Q: What does r2SCAN give for CuSc₅Se₄ in I4/m?
A: The enthalpy of formation is -1.50 eV atom⁻¹.

Q: What does r²SCAN+U give for WMoF6 in R-3?
A: The B/G is 1.62, the longitudinal sound velocity vL is 2.88 km s⁻¹, the shear wave velocity is 1.68 km s⁻¹, the mean sound velocity vm is 1.86 km s⁻¹, the Debye temp. is 228 K and the theoretical minimum κL is 0.59 W/m-K.